{"compound": "In2NiSc3", "space_group": "P4/mmm", "method": "WC", "density of states within about 0.4 eV of the Fermi level [states/eV per atom]": 0.758}
{"compound": "TiNa2O3(001) surface", "space_group": "C2/c", "system": "5.0 Å film", "method": "DFT-HSE06", "calculated band gap [eV]": 4.76}
{"compound": "Sc2Ba2Sb2P", "space_group": "I4/mmm", "system": "neutral Sc_{Sb} center, 35-atom cell", "method": "DFT-r2SCAN", "density of states within about 0.4 eV of the Fermi level [states/eV per atom]": 0.848}
{"compound": "Ta2Ba2O7(110) surface", "space_group": "C2/m", "system": "6.2 Å film", "method": "DFT-PBEsol", "surface energy [J/m²]": 0.47}
{"compound": "HfPdSi", "space_group": "P31m", "method": "DFT-r2SCAN", "density of states within about 0.4 eV of the Fermi level [states/eV per atom]": 0.388}
{"compound": "stannite-type SnCdCu2Se4", "system": "Nb_{Cu} center, 1 in 8", "method": "DFT-HSE06", "remark": "doubtful: the moment doesn't fit the electron count, so bands are partly filled on this k-mesh", "calculated gap between filled and empty levels [eV]": 0.000, "net spin moment of the cell [μB]": 0.750, "largest spin moment on one atom [μB]": 0.886}
{"compound": "CrNaSe2", "space_group": "P-3m1", "system": "Mn_{Cr} center, 1 in 9", "method": "DFT-r2SCAN", "net spin moment of the cell [μB]": 28, "largest spin moment on one atom [μB]": 4.104}
{"compound": "Cu6NiPt5(001) surface", "space_group": "Immm", "system": "11.4 Å film", "method": "EAM (force field)", "surface energy [J/m²]": 2.53}
{"compound": "CoNi2Zn", "space_group": "I4/mmm", "method": "r2SCAN+rVV10", "energy of formation [eV per atom]": -0.06}
{"compound": "CoTe", "space_group": "P4/nmm", "system": "two-dimensional (2D) nanosheet, 1 layer", "method": "DFT (LDA)", "work function [eV]": 4.32}
{"compound": "SnTi2", "space_group": "P6_3/mmc", "system": "Pd_{Sn} center, 1 in 12", "method": "DFT-HSE06", "density of states within about 0.4 eV of the Fermi level [states/eV per atom]": 0.569}
{"compound": "SrCO3", "space_group": "P2_1/m", "method": "SevenNet-l3i5 (machine-learned potential)", "energy of formation [eV per atom]": -2.30, "observed": "SrCO3 (Pnma): formation enthalpy = -1218.4 kJ/mol, or -2.5255 eV/atom (298 K)"}